Simulation summary

DFT-r2SCAN run on Ba5Ga5Sb (space group P-6m2, hexagonal) (remark: metallic, and in good metals electrons carry most of the heat) finished: B/G = 1.50, compressional wave velocity = 3.34 km/s, shear sound velocity = 1.98 km/s, mean acoustic wave velocity = 2.20 km/s, Debye temperature = 208 K, theoretical minimum κL = 0.41 W/m-K
r²SCAN+rVV10 run on LaGaBr4 (space group C2/m, monoclinic) finished: density of states effective mass of holes = 5.2 mₑ, effective density of states in the valence band at 300 K = 3e+20 cm⁻³, ΔE(VB1–VB2) = 1.15 eV
DFT-r2SCAN run on Li2AgSb (space group F-43m, cubic) finished: incompressibility = 50 GPa
DFT-r2SCAN run on Hf3FeGa3Ge2 (space group P-62m) finished: Ga 4p electron count per atom (filled states) = 2.3, occupied Ga 4p band center relative to the Fermi level = -4.48 eV, Ge 4s electron count per atom (filled states) = 1.2, occupied Ge 4s band center relative to the Fermi level = -9.96 eV, Ge 4p electron count per atom (filled states) = 3.0, occupied Ge 4p band center relative to the Fermi level = -4.15 eV
DFT-r2SCAN run on BaCdOS (space group P63mc, hexagonal) finished: minimum cadmium–oxygen bond distance d_min = 2.12 Å, minimum barium–oxygen bond distance d_min = 2.55 Å, minimum cadmium–sulfur bond distance d_min = 2.60 Å
DFT-r2SCAN run on LaAu2F8 (space group I422, tetragonal) finished: mean Bader charge on lanthanum atoms = 2.41 e, mean Bader charge on gold atoms = 1.38 e, mean Bader charge on fluorine atoms = -0.65 e
DFT-r2SCAN run on BaMg6Sn2 (space group P4/mmm, tetragonal) finished: incompressibility = 40 GPa
DFT-r2SCAN run on Ag5Ga2 (space group C2/c, monoclinic) finished: atomic volume = 16.9 Å³ per atom
DFT-r2SCAN run on NiGe4 (space group I4/mmm) finished: ε2 at 3 eV excluding the intraband (Drude) term = 19, ε2 at 5 eV excluding the intraband (Drude) term = 7.5
DFT-HSE06 run on CsCeNiS3 (space group Cmcm) finished: calculated minimum direct energy gap = 1.58 eV
DFT-r2SCAN run on ScRh2Si (space group I4/mmm, tetragonal) finished: mean Bader charge on scandium atoms = 1.56 e, mean Bader charge on rhodium atoms = -0.86 e, mean Bader charge on silicon atoms = 0.17 e
DFT-r2SCAN run on Lu4Hf3O12 (space group P-1, triclinic) finished: ⟨V_Bader⟩(Lu) = 11.7 Å3, ⟨V_Bader⟩(Hf) = 10.2 Å3, ⟨V_Bader⟩(O) = 13.4 Å3